{"compound": "AgAl2Cu2Ni (110)", "space_group": "P4mm", "system": "thickness t = 6.4 Å", "method": "AM05", "remark": "doubtful: it includes the strain energy of another functional's geometry", "surface energy per unit area [J/m2]": 1.5}
{"compound": "vacancy-ordered double perovskite Cl6Cs2Sn", "system": "V_Cl^0 defect, 36 atoms per supercell, pure elements as reference", "method": "DFT-PBE", "defect formation enthalpy ΔH_f [eV]": 2.0}
{"compound": "NbS2Te2W", "system": "Ta_Nb defect in a sheet, 16.7% Ta substitution", "method": "DFT (r2SCAN)", "remark": "doubtful", "electron work function [eV]": 4.9}
{"compound": "anatase HfO2 (001)", "space_group": "I4_1/amd", "system": "thickness t = 13.2 Å", "observed": "bulk HfO2 (phase not stated): smallest direct gap = 5.9 eV", "method": "HSE06@PBE", "theoretical smallest direct gap [eV]": 5.550}